Computed values

r2SCAN+SOC gives Ti2Mn3Sb2 [R3m] a spin-only magnetisation of 0.64 T.
r2SCAN+U predicts that Bi1 Co1 O6 Rh1 [P312] has an enthalpy of formation of -1.03 eV atom⁻¹.
r²SCAN gives BaSrSnO4 [Cmcm] a ⟨q_Bader⟩(Ba) of 1.54 e, a ⟨q_Bader⟩(Sr) of 1.62 e, a ⟨q_Bader⟩(Sn) of 2.54 e and a ⟨q_Bader⟩(O) of -1.42 e.
r²SCAN predicts that TiIrZn [P-3m1] has a principal component of the electric field gradient at the titanium site of -0.54 ×10²¹ V/m², an EFG asymmetry parameter η at the Ti site of 0.00, a magnitude of the Ti quadrupole coupling constant of 3.20 MHz and a Ti NQR frequency ν_NQR (highest line) of 0.686 MHz.
r2SCAN+U shifted to the HSE06 gap gives Cl3 K1 Mn1 [Pnma] a RI (long-wavelength limit) of 1.73, a high-frequency dielectric constant ε_∞ of 2.98, a refractive index n (λ = 589 nm) of 1.75, a long-wavelength Δn of 0.003, a birefringence Δn at 589 nm of 0.003 and an Abbe number (ν_d) of 39.
r²SCAN predicts that Mn3 Zn1 [P4/mmm] has an intensity reflection coefficient at 450 nm of 43 %, an intensity reflection coefficient at 550 nm of 43 %, an intensity reflection coefficient at 633 nm of 46 % and an intensity reflection coefficient at 650 nm of 47 %.
r²SCAN predicts that Mn3 Ru1 Ti4 [P4/mmm] has an absorptive part of the interband relative permittivity at 3 eV of 22 and an absorptive part of the interband relative permittivity at 5 eV of 12.
r2SCAN+U+rVV10 predicts that Br4 Cl2 Co1 Cs2 [Immm] has an absorptive part of the interband relative permittivity at 3 eV of 3.8 and an absorptive part of the interband relative permittivity at 5 eV of 0.91.
r2SCAN+SOC gives AgMgAsO4 [I-4] a r2SCAN gap with SOC of 2.12 eV.
r²SCAN gives Mn2Zn [I4/mmm] a CIELAB lightness of 78, a redness (a*) of -3, a CIELAB yellow-blue coordinate b* of 7 and a colour coordinate C* (CIELAB) of 8.
r2SCAN+rVV10 gives Y5ZrSb6 [C2/m] an elastic stiffness C11 of 126 GPa, an elastic stiffness C12 of 35.6 GPa, an elastic stiffness C13 of 51.6 GPa, an elastic stiffness C22 of 127 GPa, an elastic stiffness C23 of 51.8 GPa and an elastic stiffness C33 of 111 GPa.
r²SCAN gives HfTiCSe [P63mc] an unscreened Drude plasma frequency ħω_p of 2.80 eV, a lowest unscreened intraband plasma energy over electric-field directions of 2.31 eV, an energy of the lowest plasmon mode of 21.07 eV, a plasmonic quality factor −ε_1/ε_2 at 633 nm of 0.01, a total solar absorptance of an opaque surface of 49 % and a luminous transmittance of a 10 nm thick film of 44 %.
r²SCAN gives Ag3 Ba2 Mg6 [P-62m] a ρ × λ (worst axis) of 24.0 ×10⁻¹⁶ Ω m².
r2SCAN+rVV10 predicts that Na2ZnGe2Se6 [I4/mcm] has a B/G of 1.74, a longitudinal acoustic velocity of 3.02 km/s, a transverse elastic wave velocity v_t of 1.72 km/s, an average speed of sound of 1.92 km/s, a T_D of 194 K and a minimum lattice thermal conductivity of 0.42 W/m·K.
r2SCAN+rVV10 gives K1 O4 Tl2 V1 [Pmn2_1] a V 3d orbital occupancy per atom of 3.0, an occupied V 3d band center relative to the valence band maximum of -3.64 eV, an O 2p orbital occupancy per atom of 4.9 and an occupied O 2p band center relative to the valence band maximum of -2.71 eV.
r2SCAN+rVV10 gives Mg1 Mn1 Te2 [P-4m2] a first-order pressure coefficient of the electronic gap of -22.3 meV/GPa, a calculated band gap volume deformation potential of 0.90 eV, a calculated derivative of the smallest direct gap with respect to ln V of 1.58 eV, a logarithmic volume derivative of the magnetic moment of 0.17 and a bulk modulus under hydrostatic loading of 40.5 GPa.
r²SCAN predicts that Ba3 Mg2 [P4/mmm] has a nearest-neighbour Ba–Mg distance of 3.78 Å and a nearest-neighbour Ba–Ba distance of 4.33 Å.
r²SCAN gives Co2 Fe1 Ga4 [I4/mmm] a Ga 4p orbital occupancy per atom of 2.3 and a band center ε_4p − E_F of occupied Ga states of -4.27 eV.
r²SCAN gives Nb2 Ta5 W1 [Pbam] a CIELAB lightness of 81, a redness (a*) of 1, a CIELAB yellow-blue coordinate b* of 5 and a colour coordinate C* (CIELAB) of 5.
r2SCAN shifted to the HSE06 gap predicts that O4 Pb1 Se1 [P2_1/c] has an index of refraction at 589 nm almost perpendicular to the ab-plane of 1.98, a refractive index n_b at 589 nm of 1.99 and a real part of the refractive index at 589 nm with the electric field 6° off the a axis of 2.02. When O4 Pb1 Se1 (P21/c) is measured, the refractive index is 1.96 (at 589 nm, least principal value).
r²SCAN predicts that Au6 Ba2 Ge1 [P-3m1] has a hyperbolic bandwidth of 0.00 eV and an average imaginary part of the interband relative permittivity (800–2500 nm) of 33.
r2SCAN+U+rVV10 shifted to the HSE06 gap gives Br4 Cd1 Mn1 [P2/m] a RI (long-wavelength limit) of 1.97, a high-frequency dielectric constant ε_∞ of 3.89, a refractive index n (λ = 589 nm) of 2.02, a long-wavelength Δn of 0.043, a birefringence Δn at 589 nm of 0.048 and an Abbe number (ν_d) of 27.
r²SCAN gives Ba4Nb2O9 [P-3m1] a principal component of the electric field gradient at the niobium site of 4.23 ×10²¹ V/m², an EFG asymmetry parameter η at the Nb site of 0.00, a magnitude of the Nb quadrupole coupling constant of 32.7 MHz and a Nb NQR frequency ν_NQR (highest line) of 5.45 MHz.
r²SCAN predicts that C1 S2 Te3 Y6 [C2/m] has an atomic volume of 24.2 Å3/atom.
r²SCAN gives Ir4 Sc1 Ti3 [P4/mmm] a mean Bader basin volume V_Bader of Sc of 9.4 Å³, a mean Bader basin volume V_Bader of Ti of 9.0 Å³ and a mean Bader basin volume V_Bader of Ir of 21.6 Å³.
r2SCAN+rVV10 predicts that Mg3 Se4 Sn1 [I-42m] has a mean Bader basin volume V_Bader of Mg of 6.9 Å³, a mean Bader basin volume V_Bader of Sn of 30.1 Å³ and a mean Bader basin volume V_Bader of Se of 44.5 Å³.
r²SCAN gives MnZn [P4/nmm] an intensity reflection coefficient at 450 nm of 51 %, an intensity reflection coefficient at 550 nm of 46 %, an intensity reflection coefficient at 633 nm of 50 % and an intensity reflection coefficient at 650 nm of 52 %.
r²SCAN predicts that ordered Ba0.5Ca0.5Mg3 [Amm2] has a DOS at E_F of 0.61 per eV per atom.
r²SCAN predicts that Mg10 Pd2 Sr1 [Fmmm] has an enthalpy of formation of -0.24 eV atom⁻¹.
r²SCAN gives Ag1 Cu2 F8 [P2_1/c] a nearest-neighbour Cu–F distance of 1.75 Å and a nearest-neighbour Ag–F distance of 2.10 Å.
r²SCAN predicts that Ca2 Ni1 Zn2 [C2/m] has an absorptive part of the interband relative permittivity at 0.5 eV of 77, an absorptive part of the interband relative permittivity at 0.75 eV of 48, an absorptive part of the interband relative permittivity at 1 eV of 33, an absorptive part of the interband relative permittivity at 1.25 eV of 23, an absorptive part of the interband relative permittivity at 1.5 eV of 18 and an absorptive part of the interband relative permittivity at 2 eV of 13.
r2SCAN+rVV10 gives Rb6HgO2 [P-31m] an absorptive part of the interband relative permittivity at 3 eV of 1.4 and an absorptive part of the interband relative permittivity at 5 eV of 2.0.